Within DFT (PBEsol), Fe7Al12 in P-1 is found to have a largest atomic moment of 1.57 μB, a magnetisation of 0.00 T, a size of the spin polarisation at Fermi level of 0.00 % and a lead of parallel spins over the best other order of -4 meV per magnetic atom.
Hg17Be15Te32 in I-4 (no spin) was studied in HSEsol, where its volume equals 27.5 Å³ per atom.